Calculations on the reaction NMe2* → MeN=CH2* + H* (ligand's decomposition on a metal; following HNMe2 → NMe2* + H) on adsorbate-free Ta(110) (1.23 nm² cell) with transition-state theory on rev-vdW-DF2//r2SCAN+rVV10 (remark: its electronic state is in doubt; the saddle may be that of another motion; the starting surface has a lower form) yield a log10 of the rate constant of crossing the barrier in s⁻¹ (from the start of the path, 100 °C) of 11.6, a log10 of the rate constant of crossing the barrier in s⁻¹ (from the start of the path, 200 °C) of 11.8, a log10 of the rate constant of crossing the barrier in s⁻¹ (from the start of the path, 300 °C) of 11.9 and a log10 of the rate constant of crossing the barrier in s⁻¹ (from the start of the path, 400 °C) of 12.0.
With r2SCAN on r2SCAN+rVV10 geometries, we obtain for an O atom (in C9H17N2O3Ti; bonded to 2 O) of the adsorbed product of the step O-Ti(C5H5)(NMe2)2* + O3 → O-Ti(NMe2)2(C5H5O3)* (earlier: TiCp(NMe2)3 binds at O-H and loses NMe2 as HNMe2) on α-cristobalite SiO2 (101) with silanol number αOH = 4.9 nm⁻² (single silanols) (coverage 0.61 per nm²) (remark: the product may have lower forms; less sure, as electrons probably drifted into a level that the hole pulls down) a Bader charge of O (with the core hole, counting its charge) of 0.02 e and an adsorbate's gain of Bader electrons with the core hole (which overstates the charge transfer) of 0.09.
Calculations on a near-interface V_O at Si(001)/SiO2, interface model 2 (1.4 Å into the Si from interface 1, total charge 0, reaction: Si-Si + HCl → Si-Cl + H-Si) with r2SCAN + transition-state theory with a kT/h prefactor (remark: one path at one site in one model; may include a change elsewhere in the stack; not checked against measurements) yield a log10 of the zero-point-corrected forward rate per second (at 125 °C) of -2.8, a log10 of the zero-point-corrected forward rate per second (at 400 °C) of 3.8, a log10 of the zero-point-corrected reverse rate per second (at 125 °C) of -2.9 and a log10 of the zero-point-corrected reverse rate per second (at 400 °C) of 3.8.
Calculations on the reaction Al(CO)* + 3 F* → Al vacancy + AlF3(CO)(g) at a top Al atom (originally bonded to 6 F) on alpha-AlF3 (01-12), 6-fold coordinated site (1.92 nm² cell) with r2SCAN+rVV10 (remark: not checked against measurements; a state may be metastable) yield a desorption energy of the etch product of 5.43 eV.
Calculations on the reaction O-AlMe(OiPr)* + H2O → O-Al(OH)(OiPr)* + CH4 (co-reactant's ligand exchange; following O-H* + AlMe2(OiPr) → O-AlMe(OiPr)* + CH4; the grafted Al is bonded to one O and one OH of the surface) on hydroxylated hexagonal-phase La2O3 (0001) (OH coverage = 10.0 nm⁻²) (1.20 nm² cell) with r2SCAN+rVV10 yield a zero-point correction to the activation barrier (from the adsorbed state) of -0.08 eV, a zero-point correction to the transition-state energy (relative to the separated reactants) of 0.02 eV, a zero-point correction to the adsorption energy before reaction of 0.10 eV and a zero-point correction to the reaction energy (from the separated reactants to the separated products) of 0.05 eV.
With optB88-vdW//rev-vdW-DF2, we obtain for atomic I adsorbed on Ru(0001) precovered with 2.9 tmm per nm² (1.02 nm² cell, tmm: trimethylenemethane) (remark: the same calculation in rev-vdW-DF2 missed its lab check on clean surfaces) an adsorption energy (negative if bound) of -3.03 eV and a change in adsorption energy from the clean surface (positive if weaker) of 0.58 eV.
Calculations on the Sn–vacancy pair moving on the Al sublattice in AlAs (aluminium arsenide) (path: the lowest for long-range travel, charge -2) with PBEsol (remark: a rival form or path lies close; not checked against measurements) yield a lowest principal value of the saddle's elastic dipole less the ground state's orientation average (positive if it expands the crystal) of -3.6 eV, a middle principal value of the saddle's elastic dipole less the ground state's orientation average (positive if it expands the crystal) of 0.1 eV and a highest principal value of the saddle's elastic dipole less the ground state's orientation average (positive if it expands the crystal) of 3.5 eV.
Calculations on Ga_Hf near the a-HfO2/a-InGa3Zn2O8 interface (1.5 Å into the amorphous HfO2 from interface 2, at a site bonded to 6 O) with HSE06 (remark: one site in one model; this method missed its lab check) yield an isotropic O-17 hyperfine coupling of the atom with the most spin (charge state 0) of -44.3 MHz.
With DD-r2SCAN, we obtain for Sc on Al's site next to interstitial H in wurtzite AlN [P63mc] (in its lowest form at each charge) (remark: not checked against measurements) a lowest principal value of the elastic dipole (positive if it expands the crystal) (charge -1, Fermi level at the valence band top) of 8.8 eV, a middle principal value of the elastic dipole (positive if it expands the crystal) (charge -1, Fermi level at the valence band top) of 16.9 eV and a highest principal value of the elastic dipole (positive if it expands the crystal) (charge -1, Fermi level at the valence band top) of 19.9 eV.
Calculations on a Ga atom (bonded to 4 O; 3.90 Å from the defect) at interstitial H (charge -1; as H on metal; nearest metals In at 1.8 Å, In at 2.0 Å, In at 2.1 Å, Ga at 3.2 Å and In at 3.5 Å) in amorphous In-Ga-O with In:Ga = 2:1 with LAK on r2SCAN geometries (remark: such values missed their lab check; a learned potential made the glass; usually not the lowest form at this charge) yield a quadrupole coupling C_Q of ⁷¹Ga of 19.7 MHz.
Calculations on a Co atom occupying an Al lattice site in alpha-aluminum(III) oxide [R-3c] (net spin 3 μB at charge -1 and 2 μB at charge -2) with r²SCAN (remark: such barriers missed their lab check, and real ones can be far lower) yield a classical capture barrier from the configuration-coordinate curves (electron capture at charge -1) of 0.03 eV and a Marcus capture barrier (electron capture at charge -1) of 0.03 eV.
With PBEsol, we obtain for the bcc Mo(001)/C/bcc Mo(001) junction with 6.7 C atoms per nm² (listed from the bottom up, close-packed rows parallel) (remark: the same calculation in r2SCAN missed its lab check; an idealized interface) a work of separation (at the weakest cut) of 4.83 J/m².
Calculations on a complex of a Ti atom occupying an In lattice site and a vacancy on the In sublattice in bixbyite diindium trioxide [Ia-3] (on the In site with 6 O neighbours at a mean 2.18 Å and the In site with 6 O neighbours at a mean 2.19 Å, net spin 2 μB at charge +2 and 1 μB at charge +1) with r²SCAN (remark: the same atoms are lower as another defect; one charge would lose its carrier to a band; such values missed their lab check) yield an effective phonon energy (charge +2, along the +2/+1 configuration coordinate) of 22 meV, a relaxation energy (charge +1, from the geometry of charge +2) of 0.63 eV, a Huang Rhys factor (charge +1, from the geometry of charge +2) of 17, an effective phonon energy (charge +1, along the +2/+1 configuration coordinate) of 29 meV and an emission width at 0 K (electron capture at charge +2) of 0.41 eV.
Calculations on an O atom (neighbours Ga at 1.84 Å (which has 4 O), Ga at 1.98 Å (4 O), Ga at 2.12 Å (5 O), Ga at 2.25 Å (5 O); 2.4 Å from the defect) at an O vacancy holding two H (charge 0; as two H on metals; the missing O was bonded to 3 Ga; nearest metals Ga at 1.7 Å, Ga at 1.9 Å, Ga at 2.1 Å, Zn at 2.9 Å and Ga at 3.0 Å) in amorphous Ga-Zn-O with Ga:Zn = 5:1 with r²SCAN (remark: such values missed their lab check; a learned potential made the glass) yield a quadrupole coupling C_Q of ¹⁷O of -3.99 MHz and a field-gradient asymmetry η of 0.52.
Calculations on an O atom (bonded to 4 In; 3.44 Å from the defect) at interstitial H (charge +1; as a hydroxyl; nearest metals In at 2.3 Å, In at 2.6 Å, In at 2.7 Å, In at 2.9 Å and In at 3.3 Å) in amorphous indium gallium zinc oxide with an atomic ratio of In:Ga:Zn = 3:1:1 with HSE06 on r2SCAN geometries (remark: such values missed their lab check; a learned potential made the glass; includes a lasting rearrangement of the glass) yield a quadrupole coupling C_Q of ¹⁷O of 2.11 MHz.
Calculations on the ligand transfer F* + HCOOH → HCOO* + HF, which hands HCOO to a top Hf atom (originally bonded to 6 F) on non-crystalline HfF4 (1.39 nm² cell) with transition-state theory on r2SCAN+rVV10 (remark: this method missed its lab check on barriers; a lower path may exist; one site of one small amorphous model) yield a log10 of the rate constant of crossing the barrier in s⁻¹ (from the adsorbed state, 150 °C) of -8.3, a log10 of the rate constant of crossing the barrier in s⁻¹ (from the adsorbed state, 250 °C) of -4.2 and a log10 of the rate constant of crossing the barrier in s⁻¹ (from the adsorbed state, 350 °C) of -1.4.
With r²SCAN, we obtain for diamond (Fd-3m) with B_C defects at a concentration of 5.5×10²¹ cm⁻³ (site fraction 3.12%) (periodic array of neutral dopants, at the undoped r2SCAN lattice, no spin-orbit coupling) (remark: not checked against measurements) a Fermi level below the valence band edge (undoped host with as many holes in rigid bands) of 0.826 eV and a density of states at the Fermi level (undoped host with as many holes in rigid bands) of 1.1e+22 per eV per cm³.
With HSE06, we obtain for a complex of a Ta atom occupying a Hf lattice site and H in an interstitial position in HfZrO4 (hafnium zirconate) [Pc] (polar orthorhombic phase, Hf and Zr in alternate (001) planes, charge +1, spin 1/2, about C1 symmetry, nucleus: Zr with 7 O at 2.04 to 2.25 Å, 3.46 Å from the atom with the most spin) (remark: hardly checked against measurements for such a metal; this charge is never the stable one; the isotropic part is numerically unsure by about 3 MHz; the isotropic part lacks core polarization) a principal ⁹¹Zr hyperfine value (smallest in size) of -10.5 MHz, a principal ⁹¹Zr hyperfine value (middle in size) of -11.1 MHz and a principal ⁹¹Zr hyperfine value (largest in size) of -12.0 MHz.
With TASK on r2SCAN geometries, we obtain for Si3Ge (P-4m2) with Tl on 4.17% of the Si sites (1.5×10²¹ cm⁻³) (ordered alloy, periodic array of neutral dopants, site beside 2 Si and 2 Ge, at the undoped r2SCAN lattice, site symmetry mm2, no spin-orbit coupling) (remark: not checked against measurements; another form is close in energy, and other methods may prefer it) a dopant scattering potential for holes (rms matrix element times cell volume, between states 0.81 Å⁻¹ apart and 0.34 eV from the band edge) of 200 eV Å³.
Calculations on an In atom (bonded to 5 O and 1 H; to 6 O without the defect; 2.19 Å from the defect) at an O vacancy holding one H (charge +1; as H on metal; the missing O was bonded to 3 In; nearest metals In at 2.1 Å, In at 2.3 Å, In at 2.5 Å, In at 3.1 Å and In at 3.2 Å) in amorphous indium gallium zinc oxide with an atomic ratio of In:Ga:Zn = 4:1:1 with r²SCAN (remark: not checked against measurements; a learned potential made the glass; without the cell's charged background, about 0.2 eV higher per unit of positive charge; with the core hole its sign may differ) yield an initial-state In 1s binding-energy shift (relative to its element's mean in the defect-free film) of 0.50 eV and an initial-state In 1s binding-energy shift (relative to the same atom without the defect) of 0.49 eV.
Calculations on a Ga atom (bonded to 5 O; 3.91 Å from the defect) at an O vacancy (charge 0; the missing O was bonded to 1 In and 2 Ga; nearest metals In at 1.6 Å, Ga at 1.7 Å, Ga at 2.4 Å, Ga at 3.2 Å and Ga at 3.7 Å) in amorphous In-Ga-O with In:Ga = 1:2 with r²SCAN (remark: such values missed their lab check; a learned potential made the glass) yield a quadrupole coupling C_Q of ⁷¹Ga of 16.8 MHz and a field-gradient asymmetry η of 0.54.
With harmonic transition-state theory on optB88-vdW//rev-vdW-DF2, we obtain for splitting of chemisorbed COOH into adsorbed CO2 and a hydrogen adatom on Al-terminated Ni2Al3(10-11) (remark: the same calculation in rev-vdW-DF2 missed its lab check on barriers) a log10 of the forward rate constant in s⁻¹ (200 °C) of 4.2, a log10 of the forward rate constant in s⁻¹ (300 °C) of 5.7, a log10 of the forward rate constant in s⁻¹ (400 °C) of 6.7 and a log10 of the backward rate constant in s⁻¹ (300 °C, per site at unit coverages) of -3.4.
With LC-ωPBE-D3(BJ)/SMD//B3LYP-D4, we obtain for the aqueous cleavage of the Si-N bond of Si(OPO(OH)2)(OH)2-NHSiH3 (a cluster model of nitride in phosphoric acid) by HF with H3PO4 (3 further explicit waters, etchant at 1 mol/L, its parts already together, associative path) (remark: this method missed its lab check; the change with temperature is unreliable; ωB97M-V's Si-N barriers are far below those from measured etch rates) a log10 of the Eyring rate per bond in s⁻¹ (80 °C, 1 mol/L of preassociated etchant) of 3.3 and a log10 of the Eyring rate per bond in s⁻¹ (160 °C, 1 mol/L of preassociated etchant) of 5.1.
With LDA, we obtain for the polar Pca2₁ phase of HfO2 with 12.5 cat.% Gd and compensating vacancies on 3.12% of O sites ((001) film at +2% biaxial strain, one quasi-random Hf28Gd4O62 cell, lowest unconstrained path found for polarization reversal in 32 formula units) (remark: not checked against measurements) a switching barrier of 36.7 meV per formula unit.
Calculations on the prereaction complex for gas-phase formation of Ti(CH3O)4 and HI from Ti(CH3O)3I and CH3OH by protonolysis (singlet) with ωB97X-D3(BJ) yield a Ti-I distance (bond that the reaction breaks) of 2.68 Å, a Ti-I Mayer bond order (bond that the reaction breaks) of 0.82, a H-O distance (bond that the reaction breaks) of 0.97 Å, a H-O Mayer bond order (bond that the reaction breaks) of 0.93, a Ti-O distance (bond that the reaction forms) of 2.22 Å and a Ti-O Mayer bond order (bond that the reaction forms) of 0.34.
Calculations on a V_O–H pair near the SiO2/GaN(1-100) heterointerface (0.7 Å into the amorphous SiO2 from interface 1) with HSE06 (remark: one site in one model; the passivant doesn't stay bonded at the defect) yield a net spin moment (charge state +3) of 0.00 μB, a length of the H atom's shortest bond, to O (charge state +3) of 1.019 Å and an intrinsic atomic orbital (IAO) charge of the H atom (charge state +3) of 0.39 e.
With r2SCAN+rVV10, we obtain for single molybdenum adatom on suspended monolayer SnS2 (1T polytype) without defects (remark: not checked against measurements; assumes that the spin changes freely; a lower state that displaces an atom of the sheet isn't counted) a barrier to pass through the sheet from its deepest site of 2.09 eV.
With rev-vdW-DF2, we obtain for the band of the symmetric Al-Mo stretch of Mo bonded to four Al, two Cl and O (mixed with the motion of the slab's own bonds; Mo-Cl stretch of Cl bonded to Mo; one mode per cell) at the reacting site after the step MoO2Cl2 → MoOCl2* + O* on adsorbate-free Al(111) (1.1 nm² cell) (remark: not checked against measurements; the product may have lower forms; less sure, as it couples to atoms that were held) an infrared intensity (per cell, field normal to the surface) of 0.6 km/mol.
Calculations on the reaction As(CH3)3(g) → As(CH3)2* + CH3* (dissociative adsorption; As(CH3)2 goes to the As atom and CH3 to the In atom) at two bonded surface atoms (bare In and bare As) on InAs(110) clean surface (1.57 nm² cell) with r2SCAN+rVV10 (remark: this method missed its lab check on barriers; a lower path may exist) yield an activation barrier (from the adsorbed state) of 2.46 eV, a transition-state energy (relative to the separated reactants) of 1.37 eV and a reverse barrier of 2.20 eV.
Calculations on solid Fe(C5H4Cl)(C5H5) (C5H4Cl has SMILES Clc1cc[cH-]c1) (molecular crystal, space group P21/c, 8 formula units per primitive cell, an ordered model of a disordered crystal) with PBE0-D4//rev-vdW-DF2 (remark: the same calculation in rev-vdW-DF2 missed its lab check on differences between like compounds) yield a static sublimation energy (no vibrations) of 77.8 kJ/mol, a sublimation enthalpy at 298 K (estimated as the static energy minus 2RT) of 72.8 kJ/mol and a D4 dispersion part of the static sublimation energy of 83.2 kJ/mol.
With LDA, we obtain for gallium and lutetium co-doped AlN, hexagonal BN-like polymorph with planarity enforced, 16.7% and 16.7% of cation sites respectively (stress-free, one quasi-random Al32Ga8Lu8N48 cell) (remark: not checked against measurements) an energy relative to the wurtzite phase of 200.6 meV per formula unit.
With r2SCAN+rVV10, we obtain for the etch step *Zn + *SH + HF(g) + H2O(g) → *Zn-F + H2O(g) + H2S(g) (HF turning SH into H2S, with H2O as the proton's relay) on zinc-blende ZnS(110), with one H2S for each top Zn, a third of them split into SH and H (1.22 nm² cell) (remark: the reference surface relaxed to a lower form) a zero-point correction to the activation barrier (from the adsorbed state) of -0.11 eV, a zero-point correction to the transition-state energy (relative to the separated reactants) of 0.06 eV and a zero-point correction to the co-adsorption energy of both molecules before reaction of 0.16 eV.